DFT results

Compound & Space group & Method & Orbital moments (spins along [1 2 −4], Gd) [μB] & Orbital moments (spins along [0.50 1 0.01], Gd) [μB] \\
\hline
GdKSe₂ & R3̄m, rhombohedral & r2SCAN+SOC & 0.020 & 0.018 \\